We ran HSE on interstitial C in β-Ga2O3 (space group C2/m) (charge +4) (remark: rough, as a distortion around the defect is nearly unstable) and found that its on-site force constant of C (softest direction) is 22.6 eV/Å², its on-site force constant of C (intermediate direction) is 63.2 eV/Å² and its on-site force constant of C (stiffest direction) is 85.7 eV/Å².

We ran GGA-PBEsol on C at an interstitial site in zinc blende Ge₀.₅Si₀.₅ (ordered model, charge +1, 1 unpaired electron) (remark: from a small supercell, whose images affect the defect strongly) and found that its on-site force constant of C (softest direction) is 2.4 eV/Å², its on-site force constant of C (intermediate direction) is 19.5 eV/Å² and its on-site force constant of C (stiffest direction) is 30.2 eV/Å².